Computed values

According to r²SCAN+rVV10, In$_8$GaBi$_6$ (R-3) has an EFG tensor eigenvalue V$_{zz}$ for Ga of 1.00 ×10²¹ V/m², an electric field gradient asymmetry η at the gallium nucleus of 0.00, an absolute value of eQV_zz/h at the gallium nucleus of 4.12 MHz, a highest NQR transition frequency for Ga of 2.06 MHz, an EFG tensor eigenvalue V$_{zz}$ for Bi of 8.21 ×10²¹ V/m² and an electric field gradient asymmetry η at the bismuth nucleus of 0.79.
At the r²SCAN level, Ca10Sn6F (I-42m) shows a calcium 3d density of states at the Fermi energy per eV per calcium atom of 0.46, a tin 5s density of states at the Fermi energy per eV per tin atom of 0.004, a tin 5p density of states at the Fermi energy per eV per tin atom of 1.08 and a fluorine 2p density of states at the Fermi energy per eV per fluorine atom of 0.011.